When the band of the torsion of OH bonded to Si (mixed with the C-C stretch of CH3 bonded to C; N-Si stretch of SiH2 bonded to N and O; the higher in wavenumber of 2 such; one mode per cell) at the reacting site after the step O-SiMe3* + SiH2(NEt2)2 → O-SiH2(NEt2)* + SiMe3(NEt2) (earlier: SiMe3(NMe2) binds at O-H and loses NMe2 as HNMe2) on α-cristobalite SiO2(101) with 4.9 single silanols per nm² (1.6 nm² cell) is calculated with r2SCAN+rVV10 (remark: not checked against measurements; the product may have lower forms), the absolute IR intensity A per cell (E-field perpendicular to the surface) is 13 km/mol.

We ran LAK on r2SCAN geometries on an In atom (bonded to 5 O at 2.12 to 2.15 Å) in amorphous In-Zn-O with In:Zn = 2:1 (quenched structure 5, no defects) (remark: such values missed their lab check, which had only other elements; a learned potential made the glass) and found that its quadrupole coupling constant C_Q of ¹¹⁵In is 143 MHz.

When oxalic acid cleavage of the Ta-O bond in TaO(OH)2-OTaO(OH)2, a cluster model of Ta2O5, in aqueous solution (3 additional explicit water molecules, 1 M etchant, pathway in which the metal first binds the incoming group) is calculated with ωB97M-V/C-PCM//B3LYP-D4 (remark: this method missed its lab check; includes the metal's uptake of water; the metal may hold too few waters; forms with a further bridge, which can be much lower, were left out), the G_rel of the reactant complex (RC) at 25 °C, with the infinitely separated reactants set to zero is -104.0 kJ/mol, the ΔG‡(TS1) vs. separated reactants (Ta–O formation, 25 °C) is -112.4 kJ/mol, the Gibbs free energy of the first intermediate (bond intact, new non-water ligand on the metal) relative to the separated reactants at 25 °C is -156.1 kJ/mol, the ΔG of TS2 vs. separated reactants (Ta–O formation, 25 °C) is -113.3 kJ/mol, the Gibbs free energy of the second intermediate (bond intact, new non-water ligand on the metal) relative to the separated reactants at 25 °C is -195.3 kJ/mol and the relative free energy of TS3 (2 H transfers, 25 °C, isolated reactants = 0) is -132.9 kJ/mol.

We ran r2SCAN ΔSCF on r2SCAN+rVV10 geometries on a C atom (bonded to 3 H and N; C-N 1.45 Å) of intact adsorbed HfCp(NMe2)3 on Mo(110) slab with a p(2×1) array of O adatoms in threefold-coordinated hollows (½ monolayer) (coverage = 0.89/nm2) (remark: not checked against measurements; at best metastable, as a reacted form is lower; the hole is probably overscreened in this small cell) and found that its ΔBE(C 1s) vs. C bonded to 3 H and N in HfCp(NMe2)3(g) (adsorbate-free surface work function added) is -0.55 eV.

When an F atom (bonded to C; one of 2 alike) of intact adsorbed CHF3 on amorphous HfO2 with a surface fluorine density of 6.7 nm⁻² (coverage = 0.84/nm2) is calculated with r2SCAN on r2SCAN+rVV10 geometries (remark: one small patch, and a learned potential made the glass; the surface is metastable, as it has a lower form), the ground-state QTAIM charge of F is -0.65 e, the Bader charge on core-ionised F, counting the hole's positive charge is 0.09 e, the number of electrons gained by the adsorbate on core-hole formation from Bader analysis, which overestimates the charge transfer is 0.08 and the difference between the highest and lowest initial-state F 1s shifts of like atoms is 0.17 eV.

We ran r2SCAN on cleavage through a sheet of O on N sites in the (100) plane of TiN (Fm-3m) (2.79 O per nm² or 1 per 4 primitive cells of the plane, neutral cell, cut between atomic planes 2.12 Å apart, with Ti and N outermost on both sides) and found that its rigid decohesion energy at an opening of 2.2 Å is 3.201 J m⁻² and its rigid separation energy in the large-separation limit is 3.507 J m⁻².

When Na on Si's site in Si2CN4 (Aea2) is calculated with r2SCAN with HSE06 band edges (remark: an unsure finite-size correction; the host's gap may be too narrow), the trap level Et − Ev (3+/0) is 1.06 eV, the trap depth Ec − Et (3+/0) is 4.71 eV, the trap level Et − Ev (2−/3−) is 2.72 eV and the trap depth Ec − Et (2−/3−) is 3.05 eV.

We ran r2SCAN on ZnSe (F-43m) with P on 1.56% of the Se sites (3.4×10²⁰ cm⁻³) (periodic array of neutral dopants, at the undoped r2SCAN lattice, no spin-orbit coupling) (remark: not checked against measurements) and found that its free-hole density normalized to the dopant density (p/N_dop) is 1.

When the (305)[010] symmetric tilt GB in C11b-structure WSi2 is calculated with r2SCAN + Landauer transport (remark: this method missed its lab check on pure metals' clean boundaries; a lower structure may exist; sensitive to the cell, as the crystal has few channels; may not be converged), the resistance–area product (RA) is 12.2 fΩ m², the mean electron reflection probability is 65.1 % and the ballistic Landauer conductance per unit area is 0.05335 ×10¹⁵ S/m².

We ran r2SCAN with semicore states on an O atom (bonded to 1 In, 1 Ga and 1 Zn at 1.91 to 2.44 Å) in a-InGaZnO (In:Ga:Zn = 1:4:1) (quenched structure 3, no defects) (remark: such values missed their lab check; a learned potential made the glass) and found that its ¹⁷O C_Q is 5.17 MHz.

When a rearranged, initially bare monoclinic ZrO2(001) surface at an adsorbed HF coverage of 11.2 nm⁻² (1.07 nm² slab cell) is calculated with rev-vdW-DF2//r2SCAN+rVV10 (remark: a rebuilt layer, which a real surface needn't reach), the surface-modification-induced change in vacuum level relative to the electrostatic potential at the slab center is -0.85 eV.

We ran r2SCAN on an In atom (bonded to 5 O; 3.92 Å from the defect) at interstitial H (charge +1; as a hydroxyl; nearest metals Zn at 2.4 Å, Zn at 2.4 Å, In at 2.6 Å, Ga at 2.7 Å and In at 2.9 Å) in amorphous In-Ga-Zn oxide (In:Ga:Zn = 5:1:6) (remark: such values missed their lab check, which had only other elements; a learned potential made the glass) and found that its quadrupole coupling constant C_Q of ¹¹⁵In is -161 MHz and its η (EFG) is 0.70.

When atomic N adsorbed on hydroxylated MgO(111), with 13.1 bridging OH per nm² (coverage 1.09 per nm²) is calculated with r2SCAN+rVV10 (remark: at best metastable, as a reacted form is lower in r2SCAN+rVV10), the shortest O-H···N hydrogen bond length, from surface H to acceptor N is 2.38 Å.

We ran r2SCAN on a Zn atom (bonded to 5 O; to 4 O without the defect; 3.96 Å from the defect) at an O vacancy (charge +2; the missing O was bonded to 3 In; nearest metals In at 2.3 Å, In at 2.5 Å, In at 2.8 Å, In at 3.0 Å and In at 3.1 Å) in amorphous In-Ga-Zn oxide (In:Ga:Zn = 4:1:1) (remark: such values missed their lab check; a learned potential made the glass) and found that its C_Q(⁶⁷Zn) is 17.4 MHz and its η (EFG) is 0.60.

We ran PBEsol on randomly placed N atoms on Ni sites in Ni2Al3 (P-3m1) (6.0 per 100 lattice sites, or 15% of the Ni sites) (remark: many defects may have changed form on relaxing) and found that its root-mean-square displacement of atoms from their ideal lattice positions is 0.33 Å and its peak principal strain w.r.t. the perfect crystal of equal volume, any cell, error up to 2 percentage points is 2.5 %.

We ran G0W0@ωB97X-D3(BJ)//ωB97X-D3(BJ) on gaseous Nb(SH)3 (name: tris(sulfanyl)niobium) (remark: not checked against measurements) and found that its BE of occupied level 13 (levels counted from the highest, degeneracies grouped) is 22.2 eV.

When nitrogen vacancy near the HfO2/GaN(0001) interface (0.9 Å inside GaN from its N-polar (000-1) interface with HfO2 (interface 2), bonded to 3 Ga and 1 Hf) is calculated with HSE06 (remark: one site in one model), the net spin magnetic moment in charge state 0 is 1 Bohr magnetons, the R_min(Ga-Ga) across the vacancy (charge 0) is 2.81 Å and the maximum Hirshfeld spin moment on a single atom (Ga), charge state 0 is 0.20 Bohr magnetons.

We ran PBEsol ΔSCF on r2SCAN+rVV10 geometries on a C atom (bonded to 3 H and Pt, and to Ru of the surface) of intact adsorbed Pt(MeCp)Me3 on Ru(0001)-p(2×2)-O (θ = 1/4, hcp sites) (coverage = 0.99/nm2) (remark: not checked against measurements; partly dissociated, with a bond stretched by over 18%) and found that its C 1s BE shift (adsorbate-free surface WF added, ref. C bonded to 3 H and Pt in MeCpPtMe3 gas) is -0.70 eV.

We ran G0W0@ωB97X-D3(BJ)//ωB97X-D3(BJ) on gaseous IrCp(CO)(CNMe) (name: carbonyl(cyclopentadienyl)(methyl isocyanide)iridium) (remark: not checked against measurements) and found that its BE of occupied level 13 (levels counted from the highest, degeneracies grouped) is 15.7 eV, its BE of occupied level 14 (levels counted from the highest, degeneracies grouped) is 16.1 eV, its BE of occupied level 15 (levels counted from the highest, degeneracies grouped) is 17.6 eV, its BE of occupied level 16 (levels counted from the highest, degeneracies grouped) is 18.1 eV, its BE of occupied level 17 (levels counted from the highest, degeneracies grouped) is 18.1 eV and its BE of occupied level 18 (levels counted from the highest, degeneracies grouped) is 22.6 eV.

When B at the coincidence interface of Ru(0001) with TiN(001) (one solute atom per 1.01 nm², matched at 16:11 surface cells, rotated by 4.3°, TiN strained by 3.1% and -0.2%) is calculated with r2SCAN (remark: this method missed its lab check; an idealized interface, with no sites tried inside the TiN), the free-surface minus interface segregation energy per solute atom (Rice-Wang, negative = embrittling), with the solute on the Ru fracture surface is 0.35 eV and the areal change in interface separation energy caused by the solute, solute left on the Ru surface is 0.06 J m⁻².

When a Zn atom (bonded to 4 O; 2.49 Å from the defect) at interstitial H (charge +1; as a hydroxyl; nearest metals Zn at 2.3 Å, Zn at 2.5 Å, Zn at 2.5 Å, Zn at 2.5 Å and In at 2.6 Å) in amorphous In-Zn-O with In:Zn = 1:3 is calculated with r2SCAN (remark: such values missed their lab check; a learned potential made the glass), the C_Q(⁶⁷Zn) is -15.5 MHz and the η (EFG) is 0.76.

When vacancy-compensated C-doped ZrO2 (monoclinic, P21/c) with 1.56% C on anion sites and 1.56% vacancies on O sites (supercell of Zr32CO62, σij = 0 for all components) is calculated with HSE06 on r2SCAN+rVV10 geometries (remark: not checked against measurements), the calculated bandgap energy (counting any defect levels) is 3.54 eV.

When an O atom (neighbours Ga at 1.87 Å (which has 5 O), Ga at 2.06 Å (5 O), In at 2.24 Å (5 O), In at 2.51 Å (6 O)) in amorphous In-Ga-O with In:Ga = 1:2 (pristine structure from quench run 5, 1 eV line broadening, absolute energy scale set by the measured peak of ZnO) is calculated with r2SCAN with half a core hole (remark: not checked against measurements; a learned potential made the glass), the cross-section at the top of the only O K-edge NEXAFS peak is 1.36 Mb.

We ran binary-encounter-Bethe (BEB) theory on G0W0 levels//ωB97X-D3(BJ) on gaseous SiH(OMe) (name: hydrido(methoxo)silicon) (remark: not checked against measurements) and found that its electron energy at the peak of the ionisation cross section is 70 eV.